| Compound | Symmetry | Method | Surface formation energy [J/m²] |
|---|---|---|---|
| TiGdNaO₄(100) slab | Pbcm | DFT-r2SCAN | 0.46 |